Simulation summary

Crystal	Space group	Case	Theory	Cubic force at classical thermal amplitudes (% of harmonic)	Percentage contribution of four-phonon processes to the scattering of heat-carrying phonons	Coherences' conductivity κC as a percentage of total lattice thermal conductivity
Ba3Hf2TiO9	#164	at a temperature of 600 K	r2SCAN meta-GGA	19	17	23
Gd3FeO6	#36	at a temperature of 300 K	r2SCAN+U	16	5	8